a 4-layer stack of MoSi2N4 in AbBcBbA BcCaCcB AbBcBbA BcCaCcB stacking (sites lettered from the bottom, anions in capitals) was studied in optB86b-vdW (remark: not checked against measurements), where its E_VBM − E_vac (top side) equals -5.365 eV and its energy of the conduction band bottom with the top-side vacuum level set to zero equals -3.791 eV.